crystal	symmetry	method	result
AgRu2MgY4	R-3m, no. 166	r2SCAN	mean Bader basin volume (Y) 16.5 Å³; mean Bader basin volume (Mg) 10.0 Å³; mean Bader basin volume (Ru) 36.5 Å³; mean Bader basin volume (Ag) 25.9 Å³
Al3Zn2Ag2	P21/c, no. 14	r2SCAN	reflectance (450 nm) 77 %; reflectance (550 nm) 77 %; reflectance (633 nm) 78 %; reflectance (650 nm) 78 %
ZnNaRbBr4	P21/m, no. 11	r2SCAN+rVV10	electrons per atom (filled shells, Rb 4p) 6.0; band centre from the valence band top (filled shells, Rb 4p) -9.37 eV; electrons per atom (filled shells, Zn 3d) 10; band centre from the valence band top (filled shells, Zn 3d) -5.42 eV; electrons per atom (filled shells, Br 4p) 5.7; band centre from the valence band top (filled shells, Br 4p) -1.29 eV
Zn13Cu	C2/m, no. 12	r2SCAN	reflectance (450 nm) 81 %; reflectance (550 nm) 80 %; reflectance (633 nm) 80 %; reflectance (650 nm) 80 %
ZnCu5	C2/m, no. 12	r2SCAN	colour CIELAB (L*) 88; colour CIELAB (a*) 5; colour CIELAB (b*) 12; colour CIELAB (C*) 13
Ag2BaTe2	P-1, no. 2	r2SCAN+rVV10	bulk over shear modulus 2.68; longitudinal sound speed 2.99 km/s; transverse sound speed 1.49 km/s; mean sound speed 1.67 km/s; Debye temperature 159 K; minimum lattice thermal conductivity 0.34 W/(m K)
Mn2Ca2P2N	C2/m, no. 12	r2SCAN	states at the Fermi level per eV per atom of its element (Ca 3d) 0.059; states at the Fermi level per eV per atom of its element (Mn 3d) 0.30; states at the Fermi level per eV per atom of its element (P 3p) 0.21; states at the Fermi level per eV per atom of its element (N 2p) 0.086
V2SnO7	Pa-3, no. 205	r2SCAN	mean Bader charge (Sn) 2.74 e; mean Bader charge (V) 2.34 e; mean Bader charge (O) -1.06 e